Calculated properties

With mBEEF, we obtain for VCoNiSi3 in #160 (remark: doubtful: it includes the strain energy of another functional's geometry) a formation energy of -0.4 eV per atom.
Calculations on Lu4Sb2BiAs in #166 (superlattice, 2/2 stacking) with GGA-PBEsol yield a formation energy of -1.0 eV per atom.